Within HSE06 (relaxed in HSE06), interstitial O in a non-crystalline In-Ga-Zn mixed oxide (In:Ga:Zn = 2:3:1 by moles of metal) (where the defect of charge 0 is a peroxide species, first O coordinated to Ga at 1.97 Å and In at 2.33 and 2.57 Å, second to In at 2.28 and 2.43 Å) (remark: a learned potential made the glass; not checked against measurements, and a related check on crystals missed; one site in one model) is found to have an effective correlation energy U of -0.63 eV.
the GaAs(110)-supported Re_2 cluster (bare support) (adsorbed without reacting with the surface) was studied in GGA-PBEsol (remark: the same calculation in r2SCAN+rVV10 missed its lab check; may include a change of the surface itself; an atom lies within the surface; rests on an intact structure that is metastable against reacting with the surface; the flat form isn't level), where its energy of the heaped or upright form less the flat-lying form equals 0.35 eV.
the aqueous complexation reaction [Hf(C₅H₇O₂)(OH)(H₂O)₄]2+ + C₅H₈O₂ = [Hf(C₅H₇O₂)₂(H₂O)₄]2+ + H₂O (ligand, in any protonation state: acetylacetonate) was studied in LC-ωPBE-D3(BJ)/SMD//B3LYP-D4 with no outer waters (remark: not checked against measurements, and ωB97M-V/SMD's mean absolute error on binding constants is 9.3 log units), where its log10 of the equilibrium constant at 25 °C equals 3.7.
Within HSE, the Rh interstitial (Rhᵢ) in monoclinic HfO₂ (charge +2, spin 1/2, about Ci symmetry, nucleus: Hf with 7 O at 2.02 to 2.29 Å, 4.72 Å from the atom with the most spin, mean of 2 alike) is found to have a net spin on the atom (in its Voronoi cell) of 0.005 electrons, a net p spin on the atom (in its PAW sphere) of 0.001 electrons and a net d spin on the atom (in its PAW sphere) of 0.004 electrons.